Calculated properties

TiVO4 (Cmmm), (100) surface, 12.9 Å film by DFT-PBE => net magnetic moment 0.2 μB per atom
Cd2SnO4, film, in (010) orientation,, about 10 Å thick, with Ge for the outermost Cd by DFT-PBEsol => electron affinity 4.5 eV
CeAl3, film, in (111) orientation,, about 10 Å thick, with La for the outermost Ce by DFT (LDA) => work function 3.3 eV
Mg4SSe3 (R3m) by DFT (LDA) => calculated widest gap near the Fermi level 2.572 eV, calculated gap between filled and empty levels 2.572 eV
ordered Al0.25Ga0.75N (P-43m) by DFT-PBE => density 5.284 g/cm³, mean distance to the nearest neighbour 1.931 Å, lattice constant a 4.511 Å, mean distance from Ga to its 4 nearest neighbours 1.969 Å, mean distance from Al to its 4 nearest neighbours 1.908 Å
SnS2, free-standing 2D crystal by DFT-r2SCAN => ionization potential 7.1 eV
CaZrS3 (R32) by DFT-PBEsol => calculated band gap 1.4 eV
ordered NiGe0.5Si0.5 (Pmn2_1) by SevenNet-0 (machine-learned potential) => shear modulus (Hill average) 31.21 GPa, Young's modulus (Hill average) 87.51 GPa
ordered GaSe0.625S0.375 (P3m1), silicon-for-gallium substitution (site 5 of 8), 4.17% Si by r²SCAN+D3(BJ) (remark: doubtful) => calculated widest gap near the Fermi level 1.184 eV
NiSb2 (Pnnm) by DFT-r2SCAN => density of states within about 0.4 eV of the Fermi level 0.401 states/eV per atom
SnPbS2 (P4/mmm) by DFT-r2SCAN (remark: doubtful: it includes the strain energy of another functional's geometry) => formation energy -0.5 eV per atom
Ca2CuAl7 (P4mm), neutral Ca vacancy (next to 16 Al), 40-atom cell by DFT-r2SCAN => density of states within about 0.4 eV of the Fermi level 0.280 states/eV per atom
ordered InSb0.75As0.25 (I-42m) by DFT-PBEsol (remark: doubtful: the cell and its end members may not have kept one structure) => energy of mixing from InSb and InAs in the I-4m2 structure 5.163 meV/atom
YAlO3(11-20) slab (R-3c), 10.6 Å film by PBE0@PBE => electron affinity 1.8 eV
NiH (Fm-3m) by PW91 (remark: doubtful) => density of states within about 0.2 eV of the Fermi level 0.417 states/eV per atom
GaAlSe3 (R3c) by HSE06@PBE => calculated band gap 0.9 eV